harmonic transition-state theory on r²SCAN+rVV10//rev-vdW-DF2 run on reaction Ir(C2H4)2(Cp)* → Ir(cyclo[CCHCHCHCH])(C2H4)2* + H* on Ir(211) precovered with 7.7 CO per nm², slab area 1.82 × 10⁻¹⁴ cm² per cell (remark: the same calculation in rev-vdW-DF2 missed its lab check on clean surfaces' barriers; the barrier may be far too high, as the top wasn't joined to the reactant; no saddle, as the path falls straight to the products; may be too fast, as any rise to the separated fragments isn't counted) finished: log10 k_fwd (s⁻¹) at 200 °C = 1.0, log10 k_fwd (s⁻¹) at 300 °C = 2.9, log10 k_fwd (s⁻¹) at 400 °C = 4.3
ωB97X-D3(BJ) run on gaseous SiF3(hmds), name: (bis(trimethylsilyl)amino)trifluorosilane finished: central atom–ligand distance d(Si–F) = 1.586 Å, central atom–ligand distance d(Si–N) = 1.674 Å, smallest F-Si-F angle (at the central atom) = 105 degrees, largest F-Si-F angle (at the central atom) = 106 degrees, smallest F-Si-N angle (at the central atom) = 111 degrees, largest F-Si-N angle (at the central atom) = 114 degrees
HSE06 on r²SCAN geometries run on non-crystalline In–Ga–Zn oxide with [In]:[Ga]:[Zn] = 2:3:1, In atom (bonded to 6 O; to 5 O without the defect; 2.86 Å from the defect) at interstitial H (charge -1; as a hydroxyl; nearest metals Ga at 2.4 Å, Ga at 2.8 Å, Zn at 2.8 Å, In at 2.9 Å and In at 3.1 Å) (remark: such values missed their lab check, which had only other elements; a learned potential made the glass; it may ionize in a larger cell; metals trap two of the electrons, and in HSE06 such forms are almost never as stable as charge +1; includes a lasting rearrangement of the glass) finished: nuclear quadrupole interaction constant C_Q(¹¹⁵In) = 89 MHz
HSE06 on r²SCAN geometries run on amorphous In-Ga-Zn oxide (In:Ga:Zn = 5:1:6), Ga atom (bonded to 4 O; 2.24 Å from the defect) at interstitial H (charge -1; as H on metal; nearest metals In at 1.8 Å, Ga at 2.2 Å, Zn at 2.6 Å, Zn at 2.7 Å and Ga at 2.9 Å) (remark: such values missed their lab check; a learned potential made the glass; usually not the lowest form at this charge) finished: ⁷¹Ga quadrupole coupling C_Q (eQV_zz/h) = -13.4 MHz
hybrid DFT (HSE06) run on ordered Hf0.5Zr0.5O2 (space group Pc, No. 7), La_Zr-Si_Hf pair, polar orthorhombic phase, Hf and Zr in alternate (001) planes, charge 0, spin 1/2, about C1 symmetry, nucleus: La with 8 O at 2.31 to 2.72 Å, part of the defect, 4.41 Å from the atom with the most spin (remark: a lower, rearranged state exists) finished: net unpaired spin inside the atomic Voronoi polyhedron = 0.000 electrons
DFT (r2SCAN) run on zincblende Si0.5Ge0.5 (space group F-43m, No. 216), P_Si-F_i pair, an ordered alloy, charge 0, Cs symmetry, local vibrational mode: the 5th highest of 7, in a phonon gap finished: angle of the mode eigenvector to a ⟨110⟩ axis at the defect's fluorine atom = 18 °
hybrid DFT (HSE06) run on wurtzite aluminum nitride, Ca_Al-Li_Al pair, most stable configuration of each charge state (remark: the pair may not be bound; not checked against measurements) finished: relaxation volume of the defect with charge -3, electron chemical potential at the VBM = 16.2 Å³, relaxation volume ΔV_rel of the -3 charge state, Fermi energy at the conduction band edge = -4.7 Å³, dE_f/dε_∥ ((001) biaxial strain, tension positive, charge state -3, EF = E_VBM) = -742 meV/%, strain sensitivity of the defect formation energy under [100] uniaxial tensile stress, signed minimum over orientations (q = -3, Fermi level at VBM) = -265 meV/%, maximum strain derivative of the defect formation energy over orientations, uniaxial tension along [100], charge state -3, Fermi level at the VBM = -262 meV/%
DFT (r2SCAN) run on indium zinc oxide (amorphous, 1 In per 5 Zn), In atom (with a share of the trapped electrons; neighbours O at 2.15, 2.25 and 2.48 Å; nearest metal Zn at 2.71 Å; 2.31 Å from the defect) at an O vacancy holding one H (charge -1; as H on metal; the missing O was bonded to 2 In and 2 Zn; nearest metals Zn at 1.8 Å, Zn at 2.0 Å, In at 2.3 Å, In at 2.7 Å and Zn at 3.4 Å) (remark: a learned potential made the glass; it may ionize in a larger cell; metals trap two of the electrons, and in HSE06 such forms are almost never as stable as charge +1) finished: change in s-orbital occupation in the atomic sphere relative to the same atom in the defect-free structure = 0.33
r²SCAN+rVV10 run on bare Ru(0001) surface, band of the bend of CH bonded to two C, Pt and Ru (the 6th highest in wavenumber of 8 such; one mode per cell) at the reacting site after the step Pt(MeCp)Me3 → C9H15Pt* + H* (Pt(MeCp)Me3 dissociates at a C-H bond of the ring's methyl), computational cell 1.0 nm² in area (remark: not checked against measurements; the product may have lower forms) finished: IR intensity per cell with the field normal to the surface = 0.0 km/mol
DD-PBE0 on HSE06 geometries run on tetragonal strontium titanate (space group I4/mcm, No. 140), Mn_Ti, charge 0, spin 3/2, about C1 symmetry, nucleus: O with 1 Mn at 1.94 Å, 1 Ti at 1.94 Å and 3 Sr at 2.67 to 2.78 Å, 1.94 Å from the atom with the most spin (remark: some of the distortion may be the host's own; its structure isn't quite that of the measured centre) finished: ¹⁷O isotropic hyperfine coupling constant = 0.51 MHz, ¹⁷O anisotropic hfi parameter (A∥ − a)/2 = 2.13 MHz, ¹⁷O CQ = -3.84 MHz, net unpaired spin inside the atomic Voronoi polyhedron = 0.015 electrons
optB88-vdW//rev-vdW-DF2 run on HCHO* → HCO* + H* on Si/Ti-terminated Ti5Si3(0001) (remark: not checked against measurements; the program warned about an electronic state) finished: ΔrE for separately adsorbed species = -1.11 eV
r²SCAN+rVV10 run on α-PbO2-structured TiO2 with 2 Y_Ti and 1 W_Ti substitutions in 16 formula units, most stable arrangement identified, cell fully relaxed at 0 GPa (remark: this method missed its lab check; the rutile cell can't hold a distortion that may lower it; the α-PbO2-type cell is partly reconstructed; these methods wrongly put other TiO2 phases below rutile; the α-PbO2-type cell's phonons weren't tested) finished: ΔE vs. rutile = -81.7 meV per formula unit
r²SCAN+rVV10 run on 4H-SiC(0001) with each top Si singly capped by H, 12.2 H per nm² of which are replaced by Cl, reaction H(surface) + HCl(g) → Cl(surface) + H2(g), periodic surface cell, 0.98 nm² in area (remark: this method missed its lab check on metals; a rebuilt layer, which a real surface needn't reach; on the hexagonally stacked one of this polytype's two terraces) finished: ΔEr averaged over coverage from 0 to this value = -0.51 eV, mean differential reaction energy over the coverage step from 9.2 per nm² to this coverage = 0.05 eV
r²SCAN+rVV10//rev-vdW-DF2 run on reaction AlH(N(CH3)2)2* → Al(N(CH3)2)2* + H* on Al/Cu-terminated θ-CuAl2(101) (remark: the same calculation in rev-vdW-DF2 missed its lab check) finished: activation barrier relative to the adsorbed reactant = 0.49 eV, transition-state energy relative to the gas-phase reactant = -2.21 eV
rev-vdW-DF2 run on a parallel bilayer of GaSe-type InS in AbbA BccB stacking, sites lettered from the bottom, anions in capitals (remark: not checked against measurements) finished: vdW gap d_vdW (atomic plane to atomic plane) = 2.937 Å, electrostatic potential difference (vacuum above minus vacuum below) = 9.6 mV, interlayer shear mode frequency in the rigid-layer approximation = 15.2 cm^-1, rigid-layer breathing mode frequency = 26.4 cm^-1, ⟨φ⟩_top − ⟨φ⟩_bottom (layer averages of the electrostatic potential at the atoms) = 9.6 mV
rev-vdW-DF2 run on amorphous SiO2 with 4.1 OH/nm², band of the Hf-O stretch of OH bonded to Hf (one mode per cell) at the reacting site after the step (O)2Hf(NEtMe)2* + H2O → (O)2Hf(NEtMe)(OH)* + HNEtMe (earlier: Hf(NEtMe)4 binds at O-H and loses NEtMe as HNEtMe, then the grafted group loses NEtMe as HNEtMe to another O-H), computational cell 1.5 nm² in area (remark: one small patch, and a learned potential made the glass; the product may have lower forms) finished: bond length averaged over the stretching bonds = 1.934 Å
r²SCAN ΔSCF run on indium zinc oxide (amorphous, 1 In per 1 Zn), O atom (of a hydroxyl; neighbours Zn at 2.03 Å (which has 5 O), In at 2.27 Å (6 O), In at 2.36 Å (5 O); H at 0.984 Å; 0.98 Å from the defect) at interstitial H (charge +1; as a hydroxyl; nearest metals Zn at 2.5 Å, Zn at 2.6 Å, Zn at 2.6 Å, In at 2.6 Å and In at 2.8 Å) (remark: a learned potential made the glass; without the cell's charged background, about 0.2 eV higher per unit of positive charge) finished: core-electron binding energy shift ΔCEBE of O 1s from the O mean in the defect-free film = 1.20 eV
finite-field PBEsol run on hydroxylated α-Al2O3(0001) with a bridging OH density of 15.3 nm⁻², those unreacted O-H bonds that were held in place (13 per cell) around the step O-H* + (O)2HfCl2* → (O)3HfCl* + HCl (earlier: HfCl4 binds at O-H and loses Cl as HCl, then the grafted group loses Cl as HCl to another O-H), computational cell 1.4 nm² in area (remark: not checked against measurements; the product may have lower forms; each bond is taken as a local mode) finished: total IR intensity of their stretching modes after the reaction step (electric field normal to the surface) = 94 km/mol
ωB97M-V/C-PCM//B3LYP-D4 run on NH2O⁻(aq) cleavage of the Si-B linkage in SiH2(OH)-BH3⁻, a cluster representing boron-doped silicon, 3 additional explicit water molecules, 1 M etchant, direct pathway without adduct formation (remark: this method missed its lab check; continuum solvation is poor at so high a charge) finished: Gibbs energy change ΔG for forming the prereaction complex from the separated reactants at 25 °C = 8.2 kJ/mol, ΔG(TS1) vs. separated reactants (H transfer, 25 °C) = 131.2 kJ/mol, intermediate Gibbs free energy w.r.t. reactants at infinite separation (unbroken bond, 25 °C) = 72.5 kJ/mol, ΔG‡_TS2 vs. infinitely separated reactants, Si-O formation with Si-B scission, 25 °C = 78.0 kJ/mol, relative free energy of the product complex (PC) at 25 °C, with the sum of the isolated reactants set to zero = -95.8 kJ/mol
LDA on r²SCAN+rVV10 geometries run on Pca2_1 ZrO2 (010) slab in vacuum (6 cation layers), c is the polar axis, 2×1 cell, bare, 1 Al substituting Zr plus 1 interstitial H atom(s) per 54 Å² cell, in the outermost cation layer (remark: not checked against measurements) finished: energy to incorporate Al from α-Al₂O₃ and H2O while expelling monoclinic ZrO2 = -0.918 eV per Al, doping-induced shift of the dopant-side vacuum level relative to the far-side vacuum level = -0.89 eV
LAK on r²SCAN geometries run on β-Ga2O3 (C2/m) with P on 1.67% of the Ga sites (6.3×10²⁰ cm⁻³), periodic array of neutral dopants, site beside 4 O, at the undoped r2SCAN lattice, site symmetry m, no spin-orbit coupling (remark: the same calculation in HSE06 missed its lab check) finished: calculated band gap change of the undoped host at the same electron concentration in a jellium background = -0.007 eV, absorption-edge upshift ΔE (undoped host + jellium, same electron concentration n) = 1.200 eV, optical effective mass for the same electron doping modelled by a uniform neutralising background instead of dopants = 0.456 m₀, unscreened plasma frequency of the undoped host with the same number of electrons in a jellium background = 1.96 eV
harmonic transition-state theory on rev-vdW-DF2 run on surface reaction Ni(CO)4(ads) + O(ads) → Ni(CO)3(ads) + CO2(ads) on Ni(111) (remark: this method missed its lab check on barriers; the barrier may be far too high, as the path may not begin at the reactant's lowest pose; the path's real top is probably higher; only an estimate, as no saddle converged) finished: log10 of the backward rate constant in site⁻¹ s⁻¹ at 300 °C and unit coverages = 3.1
optB88-vdW//rev-vdW-DF2 run on the reaction Rh(EtCp)* + H* → Rh* + EtCpH* on Rh(100), EtCpH: 1-ethylcyclopentadiene (remark: this method puts whole depositions too far uphill) finished: ΔrE for separately adsorbed species = 0.49 eV
rev-vdW-DF2 run on pristine (111) face of Cu2O, ordered monolayer of the carboxylic acid C12H25NO2 (R-COOH → RCOO* + H*, R = 11-aminoundecyl, H* on a surface anion), 3.23 molecules/nm², 1 per cell (remark: a non-stoichiometric surface may be more stable; protons moved, so the layer isn't quite the equation's product; includes a rearrangement of the surface) finished: number of gauche defects in the chains = 0 per cell, average number of bonds to the surface = 1 per molecule, adsorbate–substrate bond distance r(O–Cu) = 1.87 Å
ωB97X-D3(BJ) run on gas-phase protolysis SiH(CH3)3 + CH3C(O)OH → SiH(CH3)2(OC(CH3)(O)) + CH4 finished: distance between the Si and C atoms of the reacting bond in the first reactant = 1.87 Å, MBO(Si–C) for the reacting bond in the first reactant = 1.11, first reactant's Hirshfeld charge on silicon = 0.36 e, separation between the H and O atoms of the second reactant's reacting bond = 0.97 Å, Mayer bond order of the reacting H-O bond in the second reactant = 0.95
rev-vdW-DF2 run on reaction 5/3 AlH3(N(CH3)3)(g) + WCl5(g) → W(s) + 5/3 AlCl3(g) + 5/3 N(CH3)3(g) + 5/2 H2(g) (remark: this method missed its lab check, putting depositions too far uphill) finished: electronic contribution to the reaction energy = -4.27 eV, free energy of reaction, ΔGr, at 200 °C and a partial pressure of 1 bar for each gas = -6.24 eV, free energy of reaction, ΔGr, at 300 °C and a partial pressure of 1 bar for each gas = -6.62 eV, free energy of reaction, ΔGr, at 400 °C and a partial pressure of 1 bar for each gas = -7.00 eV
r²SCAN on HSE06 geometries run on monoclinic zirconia (space group P21/c, No. 14), Pt_Zr, charge +2, spin 1, about C1 symmetry, nucleus: O with 1 Pt at 1.98 Å and 3 Zr at 2.24 to 2.45 Å, 2.94 Å from the atom with the most spin (remark: a lower, rearranged state exists; in a test radical the isotropic part was over 25% off the all-electron value) finished: ¹⁷O isotropic hyperfine coupling constant = -8.43 MHz, ¹⁷O anisotropic hfi parameter (A∥ − a)/2 = -10.2 MHz
ωB97M-V/SMD//B3LYP-D4 run on second transition state in the aqueous oxidation of the Ge-Si bond of Ge(SiH3)3-SiH3 (a cluster model of SiGe) by H2O2 with NH3, 3 further explicit waters, etchant at 1 mol/L, its parts already together, multistep oxidation; at this point: Ge-Si breaks finished: Wiberg bond index of the Ge–Si bond to the leaving group = 0.19, IAO charge on the central Ge atom = -0.52 e, IAO-derived partial atomic charge on the Si being displaced = 0.92 e
DFT-LDA run on α-In2Se3-type GaInTe3 monolayer ordered Te-Ga-Te-In-Te upward, relaxed from a polar starting structure with the fourfold-coordinated metal at the bottom and the sixfold-coordinated one on top (remark: not checked against measurements) finished: lattice parameter = 4.168 Å, thickness d (outermost atomic plane to outermost atomic plane) = 7.01 Å, Δz of the middle anion above the metals' average = 0.370 Å, perpendicular 2D polarization P⊥ (positive from bottom to top) = -8.16 pC/m, electrostatic potential offset of the upper vacuum from the lower vacuum = -0.921 V
rev-vdW-DF2 run on AlCl adlayer on the Al/Cu-terminated (001) surface of η2-CuAl (axis setting b < c < a), slab area 1.23 × 10⁻¹⁴ cm² per cell (remark: not checked against measurements) finished: integral adsorption energy per adsorbate at 0.8 nm⁻² (negative if bound) = -1.90 eV, integral adsorption energy per adsorbate at 1.6 nm⁻² (negative if bound) = -2.03 eV, integral adsorption energy per adsorbate at 2.4 nm⁻² (negative if bound) = -2.04 eV, integral adsorption energy per adsorbate at 3.2 nm⁻² (negative if bound) = -2.06 eV, integral adsorption energy per adsorbate at 4.1 nm⁻² (negative if bound) = -2.07 eV, integral adsorption energy per adsorbate at 5.7 nm⁻² (negative if bound) = -2.05 eV
G0W0@ωB97X-D3(BJ)//ωB97X-D3(BJ) run on gaseous YH2(NH2), name: amidodihydridoyttrium (remark: not checked against measurements) finished: EB of occupied level 1 (numbered from the HOMO, degenerate levels grouped) = 9.1 eV, EB of occupied level 2 (numbered from the HOMO, degenerate levels grouped) = 9.8 eV, EB of occupied level 3 (numbered from the HOMO, degenerate levels grouped) = 9.8 eV, EB of occupied level 4 (numbered from the HOMO, degenerate levels grouped) = 12.6 eV, EB of occupied level 5 (numbered from the HOMO, degenerate levels grouped) = 15.9 eV, EB of occupied level 6 (numbered from the HOMO, degenerate levels grouped) = 25.5 eV
r²SCAN on PBEsol geometries run on Al (space group Fm-3m), randomly placed Pt atoms on Al sites, 2.9 per 100 lattice sites finished: rough proportion of the projected density of states (PDOS) at the Fermi energy due to aluminum = 88 %, rough proportion of the projected density of states (PDOS) at the Fermi energy due to platinum = 12 %